## Ag2CdI4 (silver tetraiodocadmate) (P-42m, no. 111)
GGA-PBEsol results
effective mass of electrons: 0.22 m0

## InSb3SSe5 (Cm)
r²SCAN-L results
effective mass of electrons: 0.29 m0

## potassium zinc oxide (K2ZnO2) (I4/mmm, no. 139)
EV93 results
effective mass of electrons: 0.68 m0

## NaZrAsO5 (C2/c)
r²SCAN+rVV10 results
effective mass of electrons: 0.56 m0

## strontium calcium scandium oxide (SrCaSc4O8) (F-43m, no. 216)
r²SCAN results
effective mass of electrons: 0.89 m0

## CdPb2STe2 (P-3m1, no. 164)
SCAN results
effective mass of electrons: 0.20 m0

## hafnium tantalum oxide (HfTa2O7) (Pa-3, no. 205)
r²SCAN results
effective mass of electrons: 0.76 m0

## CsKSeF6 (P312)
r²SCAN results
effective mass of electrons: 2.34 m0